First-principles data

Si2Ge3C [Imm2, no. 44], at 5 GPa by MS-B86bl => electronic DOS in a window of about ±0.2 eV centered on the Fermi energy 0.028 states/eV per atom
WC-type molybdenum phosphide, +2.25% shear deformation between [11-20] and [1-100] by HSE06 => electronic DOS in a window of about ±0.2 eV centered on the Fermi energy 0.291 states/eV per atom, Fermi velocity averaged over the Fermi surface 7.812 10⁵ m/s, strain-induced change in total energy 2.936 meV atom⁻¹, shear component of the stress tensor 2.986 GPa
Cu3AlNi2 [P3m1, no. 156], in the Ru3AlNi2 lattice by PBEsol => electronic DOS in a window of about ±0.2 eV centered on the Fermi energy 0.794 states/eV per atom, degree of spin polarisation around EF -29.71 %, largest single-site spin moment (m_max) 0.344 μ_B
Ni4ZnAs3 [P-6m2, no. 187] by SCAN+rVV10 => electronic DOS in a window of about ±0.2 eV centered on the Fermi energy 0.582 states/eV per atom
Sc2GeTe [P63/mmc, no. 194] by HSE06 => electronic DOS in a window of about ±0.2 eV centered on the Fermi energy 0.116 states/eV per atom, isotropic shear modulus μ (Hill approximation) 46.87 GPa, polycrystalline Young's modulus (Hill) 116.1 GPa, c11 126.9 GPa, c12 45.01 GPa, c13 48.61 GPa
Ru4NiPdAl4 [Amm2, no. 38], uniaxial strain ε = -1% along [001] by rev-vdW-DF2 => electronic DOS in a window of about ±0.2 eV centered on the Fermi energy 1.062 states/eV per atom
CoRh2In [Fm-3m] by MS-PBEl => electronic DOS in a window of about ±0.2 eV centered on the Fermi energy 0.571 states/eV per atom, Fermi velocity averaged over the Fermi surface 4.006 10⁵ m/s, degree of spin polarisation around EF 10.72 %, largest single-site spin moment (m_max) 2.101 μ_B
Ca2AgAu [Fm-3m, no. 225] by TPSS => electronic DOS in a window of about ±0.2 eV centered on the Fermi energy 0.730 states/eV per atom, Fermi velocity averaged over the Fermi surface 6.151 10⁵ m/s